Computed values

compound & symmetry & case & functional & remark & result \\
\hline
Ti$_3$TaC & C2/m, No. 12 & B atom occupying a C lattice site (B$_{\mathrm{C}}$), 1-in-6 replacement & PBEsol & - & density of states within about 0.4 eV of the Fermi energy 1.006 states/eV per atom \\
Y$_6$Ge$_2$SbSe$_3$ & P$\bar{1}$, No. 2 & neutral Ge vacancy (V$_{\mathrm{Ge}}$), cell size N$_{atoms}$ = 36 & HSE06 & - & density of states within about 0.4 eV of the Fermi energy 0.257 states/eV per atom \\
YCo2B2C & I4/mmm & - & HSE06 & doubtful: the average over energy may be far from the value at the Fermi level itself, and can even change the other way & density of states within about 0.4 eV of the Fermi energy 0.378 states/eV per atom \\
NiAg11Sn4 & Pmm2 & Au substituting for Ag (site 1 of 7), 1 in 22 & r2SCAN & - & density of states within about 0.4 eV of the Fermi energy 0.318 states/eV per atom \\
ScHf$_2$Pt$_2$ & P4/mbm, No. 127 & neutral Pt vacancy (V$_{\mathrm{Pt}}$), cell size N$_{atoms}$ = 30 & HSE06 & - & density of states within about 0.4 eV of the Fermi energy 0.742 states/eV per atom \\
MoVS$_3$Te & P$\bar{6}$m2, No. 187 & - & r2SCAN & - & density of states within about 0.4 eV of the Fermi energy 0.319 states/eV per atom; DOS spin polarization near E$_F$ -26.96 %; largest on-site spin moment 0.965 μ_B \\
Sn$_3$PtS$_5$Te$_3$ & Cm, No. 8 & - & rVV10 & - & density of states within about 0.4 eV of the Fermi energy 0.236 states/eV per atom \\
Mg$_3$Ir$_2$ZnSi$_2$ & P3m1, No. 156 & neutral Ir vacancy (V$_{\mathrm{Ir}}$) (site 2 of 2), cell size N$_{atoms}$ = 32 & TM & doubtful & density of states within about 0.4 eV of the Fermi energy 0.190 states/eV per atom \\
Ag6ZnGa & P4/mmm & - & PBEsol+D3(BJ) & - & density of states within about 0.4 eV of the Fermi energy 0.295 states/eV per atom \\
SrY$_3$In$_4$ & P4/mmm, No. 123 & - & HSE06 & - & density of states within about 0.4 eV of the Fermi energy 0.470 states/eV per atom \\
UFe2B6 & Immm, no. 71 & substitutional nickel on the iron site (Ni_{Fe}), with 25% nickel & rMS-RPBEl & - & density of states within about 0.4 eV of the Fermi energy 0.679 states/eV per atom; DOS spin polarization near E$_F$ 22.53 %; net spin magnetic moment per cell 2.072 μ_B; largest on-site spin moment 1.152 μ_B \\
Hf$_3$TaSe$_8$ & P$\bar{3}$m1, No. 164 & neutral Se vacancy (V$_{\mathrm{Se}}$) (site 1 of 4), cell size N$_{atoms}$ = 36 & HSE06+D3(BJ) & - & density of states within about 0.4 eV of the Fermi energy 0.324 states/eV per atom \\